Simulation summary

WS2 (R3m) | r²SCAN+rVV10 | E$_{exf}$: 22.1 meV Å⁻² | E$_{exf}$ per atom: 64 meV/atom | ionization potential (IP) of the isolated layer: 5.96 eV | electron affinity of the monolayer: 4.00 eV
beta-beryllia, native Be interstitial (Be$_{\mathrm{i}}$) | HSE06 (remark: further charges may be stable) | transition level (2+/0) above E$_v$: 6.69 eV | transition level (2+/0) below E$_c$: 2.45 eV | transition level (0/2-) above E$_v$: 7.74 eV | transition level (0/2-) below E$_c$: 1.40 eV | triple acceptor level (2-/3-) above E$_v$: 8.09 eV | triple acceptor level (2-/3-) below E$_c$: 1.05 eV
Cr1 O8 P2 Sr1 Zn1(001) slab (P$\bar{1}$), top layer Sr, then O | r²SCAN+U | specific surface energy: 0.74 J m-2
ilmenite-type CuVO3 (R-3), Mg on Cu's site | r²SCAN with HSE06 band edges (remark: further charges may be stable) | donor level (1+/0) above E$_v$: 1.43 eV | donor ionization energy (1+/0): 0.02 eV